* orthorhombic PdS<sub>2</sub> (Pbca): r2SCAN+rVV10 formation energy -0.3 eV per atom [measured: formation enthalpy = -19.4 kcal/mol (298 K)]
* olivine-type CaYGaO4 (Pnma): r2SCAN+rVV10 shear modulus 60 GPa, Young's modulus 156 GPa